Calculated properties

Within r²SCAN, Zn2SnCdTe4(100) surface (space group C2/m) (thickness t = 13.7 Å) is found to have a surface energy per unit area of 0.21 J/m2.
Y3CBi(100) surface (space group P4/mbm) (thickness t = 10.3 Å) was studied in PET-OMat-S (machine-learned potential), where its surface energy per unit area equals 0.82 J/m2.
Within r²SCAN, CuYO3(010) surface (space group Pbcm) (thickness t = 6.1 Å) is found to have a surface energy per unit area of 1.19 J/m2.
Within PBEsol, the (001) surface of Ag8Cu (space group P-1) (12.2 Å film) is found to have a surface energy per unit area of 1.20 J/m2.
MnSbSe2Br(010) surface (space group Pnma) (thickness t = 7.9 Å) was studied in PET-OMat-S (machine-learned potential) (remark: not the ground state), where its surface energy per unit area equals 0.22 J/m2.
The (111) surface of Cs2CeI6 (space group Fm-3m) (20.3 Å film) was studied in SevenNet-0 (machine-learned potential), where its surface energy per unit area equals 0.01 J/m2.
Within HSE06, YMg3Ca2(110) surface (space group P4/mmm) (thickness t = 10.8 Å) (remark: doubtful: it includes the strain energy of another functional's geometry) is found to have a surface energy per unit area of 0.71 J/m2.
SnZnCs2Te4(100) surface (space group I-42m) (thickness t = 13.5 Å) was studied in LDA (remark: doubtful: it includes the strain energy of another functional's geometry), where its surface energy per unit area equals 0.23 J/m2.
Ga2MnMg6(10-10) surface (space group P-62m) (thickness t = 13.9 Å) was studied in vdW-DF-cx (remark: not the ground state; doubtful: it includes the strain energy of another functional's geometry), where its surface energy per unit area equals 0.89 J/m2.
Within rVV10, L12 Rh3Sc(111) surface (thickness t = 9.0 Å) (remark: doubtful: it includes the strain energy of another functional's geometry) is found to have a surface energy per unit area of 2.04 J/m2.
The (001) surface of HfTaGe (space group P4/nmm) (14.8 Å film) was studied in r²SCAN, where its surface energy per unit area equals 2.26 J/m2.
Within PET-OMAD-S (machine-learned potential), the (10-11) surface of RuIr4 (space group R-3m) (7.0 Å film) is found to have a surface energy per unit area of 3.10 J/m2.